Compound  Space group  Theory  Remark  Result
orthorhombic BaCu₂S₂  -  r2SCAN + spin-orbit coupling  -  intrinsic carrier concentration at 900 K 4.5e+16 per cm³
CaAl2Si2-type BaCd2As2  P-3m1  HSE06 + spin-orbit coupling  -  intrinsic carrier concentration at 600 K 2.1e+15 per cm³; intrinsic carrier concentration at 900 K 9.5e+16 per cm³
4H-tin(IV) sulfide  P6₃mc  r2SCAN + spin-orbit coupling  -  intrinsic carrier concentration at 900 K 1.8e+16 per cm³
manganese tetraphosphide  Cc  r2SCAN + spin-orbit coupling  The undoped crystal's own electrons and holes change the coefficient by 10 μV/K or more up to 10¹⁸ per cm³ at 600 K and up to 10¹⁹ at 900 K, and the second set's often at heavier doping and lower temperature too. Those values hang on the gap, and on giving electrons and holes the same relaxation time. r2SCAN usually makes a gap too narrow. HSE06 gives these bands a gap of 1.70 eV  intrinsic carrier concentration at 600 K 3.5e+17 per cm³; intrinsic carrier concentration at 900 K 8.2e+18 per cm³
BiScSe3  P21/m  HSE06 + spin-orbit coupling  -  intrinsic carrier concentration at 600 K 1.4e+16 per cm³; intrinsic carrier concentration at 900 K 4.3e+17 per cm³
orthorhombic antiperovskite Ba₃SiO  -  r2SCAN + spin-orbit coupling  The undoped crystal's own electrons and holes change the coefficient by 10 μV/K or more up to 10¹⁹ per cm³ at 600 K and up to 10²⁰ at 900 K, and the second set's often at heavier doping and lower temperature too. Those values, of which some even have their sign reversed, hang on the gap, and on giving electrons and holes the same relaxation time. r2SCAN usually makes a gap too narrow. HSE06 gives these bands a gap of 0.60 eV  intrinsic carrier concentration at room temperature 6.5e+15 per cm³; intrinsic carrier concentration at 600 K 1.3e+18 per cm³; intrinsic carrier concentration at 900 K 1.1e+19 per cm³
Hg₂CdS₃  Cc  HSE06 + spin-orbit coupling  -  intrinsic carrier concentration at 600 K 2.2e+15 per cm³; intrinsic carrier concentration at 900 K 9e+16 per cm³
Cd₂OS  I-42d  HSE06 + spin-orbit coupling  -  intrinsic carrier concentration at 900 K 1.2e+16 per cm³
KHgF3  Pm-3m  r2SCAN + spin-orbit coupling  The undoped crystal's own electrons and holes change the coefficient by 10 μV/K or more up to 10¹⁸ per cm³ at 900 K, and the second set's often at heavier doping and lower temperature too. Those values hang on the gap, and on giving electrons and holes the same relaxation time. r2SCAN usually makes a gap too narrow. HSE06 gives these bands a gap of 2.16 eV  intrinsic carrier concentration at 600 K 1e+16 per cm³; intrinsic carrier concentration at 900 K 3.8e+17 per cm³
TbRhSi₃  I4mm  r2SCAN + spin-orbit coupling  The undoped crystal's own electrons and holes change the coefficient by 10 μV/K or more up to 10²¹ per cm³ at 300 K, up to 10²¹ at 600 K and up to 10²¹ at 900 K, and the second set's often at heavier doping and lower temperature too. Those values hang on the overlap, and on giving electrons and holes the same relaxation time. In the DFT code and without spin-orbit coupling, HSE06 gives these bands no gap  intrinsic carrier concentration at room temperature 3.8e+21 per cm³; intrinsic carrier concentration at 600 K 3.8e+21 per cm³; intrinsic carrier concentration at 900 K 3.8e+21 per cm³
CuInSiTe₄  I-4  r2SCAN + spin-orbit coupling  The undoped crystal's own electrons and holes change the coefficient by 10 μV/K or more up to 10¹⁸ per cm³ at 900 K, and the second set's often at heavier doping and lower temperature too. Those values hang on the gap, and on giving electrons and holes the same relaxation time. r2SCAN usually makes a gap too narrow. HSE06 gives these bands a gap of 1.51 eV  intrinsic carrier concentration at 600 K 1.9e+15 per cm³; intrinsic carrier concentration at 900 K 1.6e+17 per cm³
SrNiTeO₆  P312  r2SCAN+U + spin-orbit coupling  The holes are so heavy that they may hop rather than move in bands, which the calculation assumes  intrinsic carrier concentration at 900 K 1e+16 per cm³
SrYCuSe₃  Cmcm  HSE06 + spin-orbit coupling  -  intrinsic carrier concentration at 900 K 7.1e+14 per cm³
ZrSe₅  Cmcm  HSE06 + spin-orbit coupling  -  intrinsic carrier concentration at room temperature 2.4e+17 per cm³; intrinsic carrier concentration at 600 K 4.4e+18 per cm³; intrinsic carrier concentration at 900 K 1.5e+19 per cm³
Ag₂Sc₂ZrS₆  P-31m  r2SCAN + spin-orbit coupling  The undoped crystal's own electrons and holes change the coefficient by 10 μV/K or more up to 10¹⁸ per cm³ at 900 K, and the second set's often at heavier doping and lower temperature too. Those values hang on the gap, and on giving electrons and holes the same relaxation time. r2SCAN usually makes a gap too narrow. HSE06 gives these bands a gap of 1.69 eV  intrinsic carrier concentration at 600 K 3.8e+15 per cm³; intrinsic carrier concentration at 900 K 2.8e+17 per cm³
Ba₃Si₂P₄  C2/c  HSE06 + spin-orbit coupling  -  intrinsic carrier concentration at 600 K 5.2e+14 per cm³; intrinsic carrier concentration at 900 K 6e+16 per cm³